{"formula": "Ca3GeS2Se2", "sg": "P31, No. 144", "xc": "G0W0@r²SCAN (with r²SCAN's spin-orbit coupling added)", "calculated least direct gap by G0W0 with spin-orbit coupling [eV]": 1.90, "calculated excess of the least direct gap over the band gap by G0W0 with spin-orbit coupling [eV]": 0.00}
{"formula": "As4In12Mg5P20Si5Tl2", "sg": "I-4, No. 82", "xc": "G0W0@r²SCAN (with r²SCAN's spin-orbit coupling added)", "calculated least direct gap by G0W0 with spin-orbit coupling [eV]": 0.95, "calculated excess of the least direct gap over the band gap by G0W0 with spin-orbit coupling [eV]": 0.03}
{"formula": "Hf4LiO39ScZr15", "sg": "P1, No. 1", "xc": "G0W0@r²SCAN (with r²SCAN's spin-orbit coupling added)", "calculated least direct gap by G0W0 with spin-orbit coupling [eV]": 2.66}